Computed values

| crystal | space group | system | method | result |
|---|---|---|---|---|
| CdHg₂Zn₂Se₅ | I4̄m2 | (100) facet, 6.3 Å film | DFT-LDA | VBM depth below vacuum 5.49 eV |
| Ta2CoIrGe2 | Cmm2 | - | HSE | calculated VBM–CBM gap 0.00 eV |